amorphous Si3N4 functionalized with NH2 (4.3/nm²) and NH (4.3/nm²), etch step (*N)SiF3 + HF(g) + NH3(g) → *NH + NH3(g) + SiF4(g) (HF breaking the last Si-N back bond, with NH3 as the proton's relay; once the site has reacted with 2 HF), at the Si atom initially coordinated to three F at 1.57, 1.58 and 1.59 Å and one N at 1.68 Å, breaking the 1.68 Å bond, 1.16 nm² supercell | RPBE//r2SCAN+rVV10 (remark: not checked against measurements; its edge-sharing tetrahedra may be unusually reactive; one patch of a glass that a learned potential made; one site of one small amorphous model; the reference surface relaxed to a lower form; the surface is metastable, as it has a lower form) | ΔE_rxn with reactants and products at infinite separation -1.40 eV | energy change on forming the adsorbed products from the separated reactants -1.58 eV | E_des (both gaseous products together) 0.18 eV
decomposition of chemisorbed or physisorbed CH3CH(CH2)NCCH3 to surface-bound CH3C(CH2)NCCH3 and H on Co/Si-terminated CoSi2(110) | r2SCAN+rVV10//rev-vdW-DF2 (remark: not checked against measurements; the surface itself rearranges) | reaction energy for separately adsorbed reactants and products 0.30 eV
Al(C2H5)2Br* splitting into Al(C2H5)Br* and C2H5* on the (110) facet of D0₂₃-ZrAl3, Al-terminated | optB88-vdW//rev-vdW-DF2 (remark: this method puts whole depositions too far uphill) | reaction energy for separately adsorbed reactants and products -0.08 eV
ZnF2(110) with one added ZnF2 unit, ligand transfer F* + TiCl4 → Cl* + TiFCl3, which hands Cl to the added Zn atom (originally bonded to 5 F), 1.65 nm² cell | rev-vdW-DF2//r2SCAN+rVV10 (remark: not checked against measurements; the product has a lower form) | ΔE (separated reactants → separated products) -0.42 eV | desorption energy of the product molecule 0.74 eV
(110)-oriented silicon in which every top surface atom carries one H atom, etch step F2(g) → F (on the site's neighbour Si) + F (on the site's own Si), with the surface's Si-Si (the named bond) parted (the first reaction of F2 near the Si-Si chain bond of (*Si)(*SiH)2SiH), simulation box with 1.25 nm² in-plane area | rev-vdW-DF2//r2SCAN+rVV10 (remark: not checked against measurements) | reaction energy from separated reactants to product -6.50 eV
GaN(000-1) surface with spectator H adatoms away from the reaction site, reaction C2H5* + H* → C2H6(g) (recombinative desorption) at two neighbouring top atoms (N-C2H5 and N-H), H-covered to 0.75 monolayer, 1.05 nm² periodic surface cell | HSE06-D3(BJ)//r2SCAN+rVV10 (remark: not checked against measurements) | energy of reaction to the separated products 4.20 eV
reaction Hf(CH3O)(MeCp)2(NH2)* → Hf(CH3O)(MeCp)2* + NH2* on Hf/N-terminated HfN(100) | r2SCAN+rVV10//rev-vdW-DF2 (remark: this method puts whole depositions too far uphill) | reaction energy for separately adsorbed reactants and products 0.45 eV
the reaction Si2H6* + F* → SiH3SiH2* + HF* on Ru/Si-terminated CsCl-type RuSi(110) precovered with 12.3 F per nm², 0.97 nm² cell | optB88-vdW//rev-vdW-DF2 (remark: not checked against measurements; the surface itself rearranges; the layer rearranges into a lower form than its reference; an adsorbed state may be short-lived; it may split as it lands; a pose with a barely broken bond is lower; an adsorbate has partly split; the layer has a lower arrangement that the search missed; may include a further rebuilding of the surface) | reaction energy for separately adsorbed reactants and products 0.53 eV
reaction RhO(EtCp)* → RhO* + (EtCp)* on Rh(100) | rev-vdW-DF2 (remark: this method puts whole depositions too far uphill; a bond is so stretched that an adsorbate may be little more than its pieces) | reaction energy for separately adsorbed reactants and products -0.25 eV
the reaction CH2CC(O)O* + O* → CHCC(O)O* + OH* on Ir(100) | RPBE//rev-vdW-DF2 (remark: not checked against measurements) | reaction energy for separately adsorbed reactants and products -0.22 eV
adsorbed N2O → adsorbed NO + adsorbed N on Ru(0001) bearing 3.1 Me-amd ligands per nm², 1.59 nm² cell, Me-amd: N,N'-dimethylacetamidinate | RPBE//rev-vdW-DF2 (remark: not checked against measurements; the layer rearranges into a higher form than its reference, and a lower one may exist) | reaction energy for separately adsorbed reactants and products -2.23 eV
(OH + H)/Ge(100)-(2×1) (one pair on each dimer, every OH on the same side of the row), etch step (*Ge)2(*GeH)Ge(OH) + HCl(g) → (*Ge)2GeCl(OH) + *GeH2 (HCl breaking the Ge-Ge dimer bond), reactive Ge, pre-reaction bond lengths O 1.80, Ge 2.44, Ge 2.45, Ge 2.51 Å, 2.51 Å bond broken, 1.28 nm² supercell | HSE06-D3(BJ)//r2SCAN+rVV10 (remark: not checked against measurements) | reaction energy from separated reactants to product -0.67 eV